First-principles data

Task: estimate the HSE06 result for Sn_Mg in MgO (charge +1, spin 1/2, about Oh symmetry, nucleus: Mg with 6 O at 2.09 to 2.11 Å, 5.96 Å from the atom with the most spin, mean of 12 alike) (remark: this charge is never the stable one).
Answer: quadrupole coupling eQVzz/h of ²⁵Mg 0.18 MHz and net spin on the atom (in its Voronoi cell) 0.001 electrons

Task: estimate the HSE06 result for the F_O–Mg_Hf center in HfO2 [Pca2_1, no. 29] (charge 0, spin 1/2, on the O site with 3 Hf at a mean 2.10 Å, about C1 symmetry, nucleus: Mg with 6 O at 2.08 to 2.30 Å and 1 F at 2.33 Å, part of the defect, 2.1 Å from the atom with the most spin) (remark: this charge is never the stable one; the electron may be partly the host's own).
Answer: quadrupole coupling eQVzz/h of ²⁵Mg 8.81 MHz, field-gradient asymmetry η 0.23, net spin on the atom (in its Voronoi cell) -0.005 electrons, net s spin on the atom (in its PAW sphere) -0.001 electrons and net p spin on the atom (in its PAW sphere) -0.001 electrons